r2SCAN run on Cu3Sn, film, in (0001) orientation,, thickness of about 8 Å, with substitution of the outermost Sn by In finished: density of states within about 0.2 eV of the Fermi energy = 0.421 states/eV per atom
rev-vdW-DF2 run on TaPd2Cu in I4/mmm, no. 139 finished: density of states within about 0.2 eV of the Fermi energy = 0.522 states/eV per atom, average band velocity magnitude at E_F = 2.672 10⁵ m/s
PBEsol run on Ir3Co in Imm2, no. 44, (100) surface plane, thickness t = 5.4 Å finished: density of states within about 0.2 eV of the Fermi energy = 1.653 states/eV per atom, near-E_F spin polarization = -12.44 %, maximum local spin moment = 1.736 μB
r2SCAN run on Ag4Al3 in R-3m, no. 166, (11-20) surface plane, thickness t = 4.3 Å finished: density of states within about 0.2 eV of the Fermi energy = 0.398 states/eV per atom
r2SCAN+rVV10 run on B19′ NiTi, (001) surface plane, thickness t = 9.3 Å finished: density of states within about 0.2 eV of the Fermi energy = 0.596 states/eV per atom
PBEsol run on Au3Cu2 in C2/m, no. 12, (001) surface plane, thickness t = 4.5 Å (remark: doubtful: the k-mesh, or the interpolation on it, may be too coarse) finished: density of states within about 0.2 eV of the Fermi energy = 0.273 states/eV per atom
BEEF-vdW run on V9Ir in C2/m, (010) surface, 8.4 Å film finished: density of states within about 0.2 eV of the Fermi energy = 1.249 states/eV per atom
r2SCAN run on TaNb2Al in P4/mmm, (110) surface, 4.8 Å film finished: density of states within about 0.2 eV of the Fermi energy = 1.194 states/eV per atom
r2SCAN run on BaAuZnIn in R3m, (11-20) surface, 11.4 Å film (remark: doubtful) finished: density of states within about 0.2 eV of the Fermi energy = 0.472 states/eV per atom
LDA run on YIr2P2 in P4/nmm, (100) surface, 8.2 Å film finished: density of states within about 0.2 eV of the Fermi energy = 0.476 states/eV per atom
PBEsol run on Sc5Co in C2/m, no. 12, (100) surface plane, thickness t = 5.1 Å finished: density of states within about 0.2 eV of the Fermi energy = 1.489 states/eV per atom
LDA run on TiV2 in P6_3/mmc, no. 194, (10-10) surface plane, thickness t = 4.3 Å finished: density of states within about 0.2 eV of the Fermi energy = 1.565 states/eV per atom
r2SCAN+D3(BJ) run on Ti4AlSiN2 in P-6m2, no. 187, (11-20) surface plane, thickness t = 5.9 Å finished: density of states within about 0.2 eV of the Fermi energy = 0.537 states/eV per atom
BEEF-vdW run on MoNi3 in P6_3/mmc, no. 194, (10-10) surface plane, thickness t = 4.3 Å finished: density of states within about 0.2 eV of the Fermi energy = 0.782 states/eV per atom
r2SCAN+SOC run on Zr2WVC4 in R3m, (11-20) surface, 6.3 Å film finished: density of states within about 0.2 eV of the Fermi energy = 0.424 states/eV per atom
PBEsol run on Ca2AgIn in Fm-3m, no. 225, (110) surface plane, thickness t = 5.3 Å (remark: doubtful) finished: density of states within about 0.2 eV of the Fermi energy = 0.581 states/eV per atom